crystal  symmetry  case  method  calculated band gap [eV]
Hg6Si2O7  C2/m  sheet, 2 layers  HSEsol  2.6